First-principles data

r2SCAN+U+rVV10 predicts that V2AtBr5 in C2 has a mean electron effective mass of 16.00 m_e.
r2SCAN+rVV10 gives K4Y3InS8 in No. 166 a mean electron effective mass of 0.35 m_e.
r²SCAN gives CsNa2Ca2F7 in No. 139 a mean electron effective mass of 0.53 m_e.
r2SCAN+rVV10 predicts that CsLaMnS3 in No. 63 has a mean electron effective mass of 2.40 m_e.
r²SCAN predicts that Rb2Pa2O5F2 in No. 139 has a mean electron effective mass of 15.00 m_e.
r²SCAN gives Na3Cu(CO3)(PO4) in No. 11 a mean electron effective mass of 17.00 m_e.
r2SCAN+U gives YVF5 in No. 15 a mean electron effective mass of 0.64 m_e.
r²SCAN gives Ca6N2Se3 in No. 167 a mean electron effective mass of 0.33 m_e.
r2SCAN+U predicts that Rb6NiSi2O8 in No. 2 has a mean electron effective mass of 5.60 m_e.
r2SCAN+rVV10 gives Nd3CuGeSe7 in No. 173 a mean electron effective mass of 0.65 m_e.
r2SCAN+U gives cobalt chromate (CoCrO4) in No. 62 a mean electron effective mass of 4.30 m_e.
r²SCAN predicts that RbPbNbO4 in No. 11 has a mean electron effective mass of 0.95 m_e.
r²SCAN predicts that La3PuO4Cl4 in No. 25 has a mean electron effective mass of 11.00 m_e.
r²SCAN gives sodium tetrahydroxocuprate(II) (Na2Cu(OH)4) in No. 33 a mean electron effective mass of 13.00 m_e.
r²SCAN gives Tb3FeAlS7 in No. 173 a mean electron effective mass of 5.40 m_e.
r²SCAN gives LuSc3(BO3)4 in No. 2 a mean electron effective mass of 1.90 m_e.